Simulation summary

formula, symmetry, functional, H2S adsorption energy ΔE_ads in the molecular state from r2SCAN [eV]
(121)-oriented Ca3P4Pd4 surface, #71, DFT (r2SCAN), -0.57